Calculations on Au on Si's site near the interface of pseudomorphic Si0.75Ge0.25 on Si(001) (2.1 Å deep in Si$_{0.75}$Ge$_{0.25}$, measured from interface 1, 4-fold coordinated by Si) with DFT-HSE06 (remark: one site in one model) yield an E$_T$,vert(0→-1) − E$_V$(Si$_{0.75}$Ge$_{0.25}$) of 0.48 eV, an E$_{rel}$ (q: 0 → -1, after the vertical transition) of 0.12 eV, an E$_T$,vert(-1→0) − E$_V$(Si$_{0.75}$Ge$_{0.25}$) of 0.23 eV, an E$_{rel}$ (q: -1 → 0, after the vertical transition) of 0.13 eV and a ΔQ (0/-1) of 1.8 amu^½ Å.

Calculations on the O interstitial near the interface between HfO$_2$/SiO$_2$ and Si$_{0.75}$Ge$_{0.25}$(001) strained to Si (0.9 Å into the amorphous SiO$_2$ from interface 1, the upper (001) face of Si$_{0.75}$Ge$_{0.25}$, bound to 2 silicon atoms in charge 0 and 2 in charge -2) with DFT-HSE06 (remark: one site in one model; one charge is only metastable; its rebonding leaves an atom further out short of a bond; the defect moves or rebonds away from this site; not converged with the cell's size; its depth differs with its charge; this method missed its lab check; includes rebonding) yield an E$_T$,vert(-1→-2) − E$_V$(Si$_{0.75}$Ge$_{0.25}$) of 1.35 eV, an E$_{rel}$ (q: -1 → -2, after the vertical transition) of 2.88 eV and a ΔQ (-1/-2) of 24.5 amu^½ Å.

With DFT-HSE06, we obtain for interstitial O near the interface of SiO2 on Si0.75Ge0.25(001) strained to Si (0.1 Å into the Si0.75Ge0.25 from interface 1, bonded to 2 Si at charge 0, bonded to 2 Si at charge -2) (remark: one site in one model; one charge is only metastable; its rebonding leaves an atom further out short of a bond; this method missed its lab check; includes rebonding) an E$_T$,vert(-1→0) − E$_V$(Si$_{0.75}$Ge$_{0.25}$) of -0.08 eV, an E$_{rel}$ (q: -1 → 0, after the vertical transition) of 3.55 eV and a ΔQ (0/-1) of 12.5 amu^½ Å.